[PBEsol] ordered Ta₀.₇₅Nb₀.₂₅Co₂Al (space group Pm3̄m): electronic density of states near the Fermi level (within about 0.4 eV) = 0.536 states/eV per atom, near-EF spin polarization = 2.96 %, highest spin moment of any atom = 0.985 μB, spin-orbit-induced magnetic anisotropy energy (positive for an easy axis) = 0.000 meV per atom, volumetric magnetocrystalline anisotropy Kmc (positive for easy axis, negative for easy plane) = 0.000 MJ/m³, orbital part of the moment on the most strongly magnetic element = 0.048 μB
[SG4] Nb5Mo (space group Cmmm), (010) surface, 13.7 Å film: work function φ = 4.5 eV
[PET-MAD-S 1.6 (machine-learned potential)] InBr₂(001) (space group Pnna), 5.2 Å slab: surface energy σ = 0.1 J/m^2
[r²SCAN+SOC] BaMgPt₂Zn (space group I4̄m2), neutral zinc monovacancy, 25-site supercell: electronic density of states near the Fermi level (within about 0.4 eV) = 0.344 states/eV per atom
[optB88-vdW] HfGaAl(001) (space group P4/nmm), 20.9 Å slab: work function φ = 4.3 eV
[r2SCAN] Ti₃TaRu₄ (space group P4/mmm), neutral tantalum-on-ruthenium antisite defect (8-fold site), 32-site supercell: electronic density of states near the Fermi level (within about 0.4 eV) = 0.401 states/eV per atom
[HSE06] RhCu2Zn5 (space group C2/m), neutral Zn vacancy (next to 4 Cu, 2 Rh and 6 Zn), 32-atom cell, from the pure elements (remark: doubtful: it includes the strain energy of another functional's geometry): formation energy = 1.1 eV
[SOGGA] NbWMo₂C₂(001) (space group P2₁), 12.1 Å slab: electronic density of states near the Fermi level (within about 0.2 eV) = 0.659 states/eV per atom